Calculated properties

The neutral In vacancy (site 1 of 3) in ordered In1.5Ga0.5O3 (space group R3) (40-atom cell) was studied in PBE, where its mean radial displacement of the defect's first coordination shell (positive outward) equals 0.161 angstrom and its largest host-atom relaxation distance equals 0.215 angstrom.

Within rev-vdW-DF2, the IrNiGeSi (010) surface (space group Pmc21) (17.8 Å film) (remark: doubtful) is found to have a near-Fermi-level density of states (DOS, window half-width ≈ 0.2 eV) of 0.315 states/eV per atom.

Within PBEsol, the ordered In0.5Al0.5N (11-20) surface (space group R3m) (8.3 Å film) is found to have an E_vac − E_VBM of 5.19 eV.

HfSnSe4 (space group C2/m) was studied in PBE+D3(BJ), where its atomic volume equals 25.2 Å³ per atom.

Within r2SCAN, D03-ordered CrFe3 (remark: doubtful) is found to have a magnetization M of 1.43 μ_B/atom.

The neutral N vacancy in indium nitride (InN) (space group F-43m) (32-atom cell, In-rich) was studied in LDA (remark: doubtful: it includes the strain energy of another functional's geometry), where its formation energy equals 1.56 eV.

Within HSE06@PBE, YNbN2S (space group P-6m2) is found to have a calculated VBM–CBM gap of 1.15 eV.

Within PBEsol, the 3C-silicon carbide (110) surface (9.2 Å film, hydrogen-capped) is found to have a γ (relative to bulk and molecular H2) of -0.044 J m⁻².